Computed values

HSE06 ΔSCF on r2SCAN geometries predicts that F on O's site next to Lu on Hf's site in monoclinic HfO2 [P21/c] (charge 0, on the O site with 3 Hf at 2.04 to 2.14 Å, atom: Lu with 6 O at 2.13 to 2.31 Å and 1 F at 2.22 Å, part of the defect) (remark: such values missed their lab check, which had only other elements) has a Lu 4d core-level shift with respect to Lu_Hf in the -1 charge state of 0.56 eV.